Formula; Space group; Case; Method; Remark; Result
Si2CN4; #41; Ru_i, dopant-favourable growth limit, μ_Ru − μ_Ru(elemental) = 0 eV; r2SCAN with HSE06 band edges; "a lower state may be missing; an unsure finite-size correction; not checked against measurements"; "formation energy at the VBM for charge state +3 -0.52 eV; formation energy at the VBM for charge state +2 -0.31 eV; formation energy at the VBM for charge state -3 16.13 eV; formation energy at the VBM for charge state -4 21.53 eV"
the reactant complex of the gas-phase ligand exchange CoCl2 + Si2H6 → CoHCl + SiH3SiH2Cl; -; quartet; r2SCAN-D4//ωB97X-D3(BJ); not checked against measurements; enthalpy minus the summed enthalpies of the isolated reactants, all at 298 K -47.8 kJ mol⁻¹
isolated AlN(10-10) slab of 6 cation planes built from the P6_3mc wurtzite phase; -; 3×2 lateral cell (92 Å²), no adsorbates, 1 substitutional Ga at Al sites, dopants in the subsurface cation layer; PBEsol on r2SCAN+rVV10 geometries; not checked against measurements; "solution energy (taking up wurtzite GaN and giving off wurtzite AlN) 0.028 eV per Ga; Δ(E_vac,near − E_vac,far) on doping (faces near to and far from the dopants) 0.00 eV"
4H-SiC; -; Sc_Si-O_i, 4H polytype, charge 0, spin 1/2, on the quasi-cubic site of Si, about Cs symmetry, nucleus: O with 1 C at 1.36 Å, 1 Si at 1.66 Å and 1 Sc at 2.03 Å, part of the defect, 1.36 Å from the atom with the most spin; HSE; -; "isotropic part of the ¹⁷O hyperfine tensor -11.8 MHz; ¹⁷O anisotropic HFCC A_aniso (A∥ = A_iso + 2A_aniso) -13.2 MHz; ¹⁷O NQCC 8.82 MHz; η_Q 0.82; spin-up minus spin-down electron count in the atom's Voronoi cell 0.078 electrons; N_s↑ − N_s↓ in the atom's PAW sphere 0.001 electrons"
sapphire (Al2O3); -; Si_Al-Zn_Al, charge +1, spin 1/2, about C1 symmetry, nucleus: O with 3 Al at 1.86 to 1.95 Å and 1 Zn at 2.07 Å, with the most spin; r2SCAN on HSE06 geometries; in a test radical the isotropic part was over 25% off the all-electron value; "isotropic part of the ¹⁷O hyperfine tensor -31.1 MHz; ¹⁷O anisotropic HFCC A_aniso (A∥ = A_iso + 2A_aniso) -29.3 MHz"
bare W(100) surface; -; one impact of a neutral 25 eV He atom, incident at 90° to the surface plane, undeflected path 1.21 Å from one W and 1.58 Å from a second, both in the topmost layer, target temperature 0 K, depth increasing inward from the highest host atom; r2SCAN molecular dynamics; one trajectory, not a mean; "change in potential energy ΔU at t = 12.8 fs 9.72 eV; change in potential energy ΔU at t = 15.2 fs 9.45 eV; change in potential energy ΔU at t = 54.7 fs 10.28 eV; change in potential energy ΔU at t = 69.3 fs 21.23 eV; change in potential energy ΔU at t = 106.1 fs 13.68 eV; change in potential energy ΔU at t = 210.7 fs 14.36 eV"
OH adsorbed on Mo(321) precovered with 1.2 C6H6 per nm²; -; 1.67 nm² cell; rev-vdW-DF2; -; "smallest bond length between O of the adsorbate and Mo of the surface 2.08 Å; intramolecular O–H bond length of the adsorbed species 0.98 Å"
amorphous GeSe2; -; one Xe atom; r2SCAN on r2SCAN+rVV10 geometries; "not checked against measurements; a learned potential made the glass; in some cells what the saddle joins is unconfirmed, or counted from a lower form of the glass, or the top is approximate, as no saddle converged"; "energy barrier for permeation from the gas phase to the highest saddle point on the most favourable path through the glass, median across 5 simulation cells 1.61 eV; median diffusion activation energy E_D (5 cells, maximum along the most favourable pathway through the glass, measured from the most stable site) 1.33 eV"
gaseous SiBr(NMe2); -; name: bromo(dimethylamido)silicon; G0W0@ωB97X-D3(BJ)//ωB97X-D3(BJ); -; "ionisation energy of occupied level 7, counted from the highest, degenerate levels grouped 14.5 eV; ionisation energy of occupied level 8, counted from the highest, degenerate levels grouped 14.7 eV; ionisation energy of occupied level 9, counted from the highest, degenerate levels grouped 15.9 eV; ionisation energy of occupied level 10, counted from the highest, degenerate levels grouped 16.2 eV; ionisation energy of occupied level 11, counted from the highest, degenerate levels grouped 17.4 eV"
amorphous In-Zn oxide (In:Zn = 1:3); -; O atom (bonded to 1 In and 3 Zn at 1.97 to 2.24 Å), defect-free, quenched sample 6; r2SCAN with semicore states; "such values missed their lab check; a learned potential made the glass"; C_Q(¹⁷O) -2.32 MHz
layered hexagonal (held flat) AlN with Ca on 8.33% of the cation sites and Ti on 8.33% of the cation sites; -; clamped to the wurtzite phase's (0001) plane at -3% biaxial strain, one quasi-random Al40Ca4Ti4N48 cell; r2SCAN+rVV10; -; "effective CN of N 3.1; mean bond length at N sites 1.789 Å"
amorphous oxide with a metal composition of In:Ga:Zn = 2:1:3; -; O atom (bonded to 3 In and 1 Zn at 1.97 to 2.25 Å), no defects, quench #4; LAK on r2SCAN geometries; "such values missed their lab check; a learned potential made the glass"; C_Q(¹⁷O) -2.26 MHz
amorphous form of InGaZnO4; -; "Ga atom (bonded to 4 O; 2.47 Å from the defect) at an O vacancy holding two H (charge 0; as one H on metal and a hydroxyl; the missing O was bonded to 3 In; nearest metals In at 2.0 Å, In at 2.2 Å, In at 2.3 Å, Zn at 3.0 Å and In at 3.2 Å)"; r²SCAN; "such values missed their lab check; a learned potential made the glass; includes a lasting rearrangement of the glass"; "⁷¹Ga C_Q 18.9 MHz; asymmetry parameter η of the electric field gradient tensor 0.46"
hydroxyl-covered monoclinic ZrO2(-111) with a bridging OH density of 4.5 × 10¹⁴ cm⁻²; -; "C atom (bonded to 3 H and Al; C-Al 1.99 Å) of intact adsorbed AlMe2(OiPr), surface coverage 0.75 nm⁻²"; r2SCAN on r2SCAN+rVV10 geometries; a bond of the surface opens; "atoms-in-molecules (AIM) charge on C in the ground state -0.66 e; Bader charge on core-ionised C, counting the hole's positive charge -1.35 e; increase in the adsorbate's Bader electron population with the core hole (an overestimate of the charge transfer) 0.12"
short-circuited Mo(110)/wurtzite Ga0.67Sc0.33N(0001)/Mo(110) capacitor; -; 8 cation planes, ordered, zigzag minority-cation chains, bcc Mo matched to film, single domain; LDA on r2SCAN+rVV10 geometries; "the same calculation in r2SCAN+rVV10 missed its lab check; the electrode is strained by up to 5.2%; an interface reacted; includes any change in the interface's bonding"; electron barrier change ΔΦ_n upon polarization switching (away from the electrode minus toward it) -0.10 eV
TiO2(101) (anatase, clean surface); -; "C atom (bonded to 3 H and Si; one of 2 alike) of intact adsorbed SiMe2(NMe2)2, surface coverage 0.86 nm⁻²"; r2SCAN ΔSCF on r2SCAN+rVV10 geometries; not checked against measurements; "C 1s CLS (ref.: C bonded to 3 H and 1 Si in BDMADMS gas) 0.23 eV; C 1s core-electron binding-energy shift excluding final-state effects, relative to C coordinated by 3 H and Si in gas-phase SiMe₂(NMe₂)₂ 1.35 eV; final-state (FS) component of the C 1s core-electron binding energy shift from C coordinated by 3 H and one Si in gas-phase bis(dimethylamino)dimethylsilane (BDMADMS) -1.12 eV"